| formula | space group | case | functional | result |
|---|---|---|---|---|
| infinite-layer CuCaO2 | - | -1% [100] uniaxial strain | MS-PBEl | cell volume per atom 12.1 Å³/atom |
| Sn2GeSi5 | P3m1, no. 156 | +1.6% biaxial strain parallel to (0001) | r²SCAN | N(E) within ~0.2 eV of EF 0.039 states/eV per atom; strain energy per atom 6.444 meV per atom; average in-plane stress (σxx + σyy)/2 (tensile > 0) 2.655 GPa |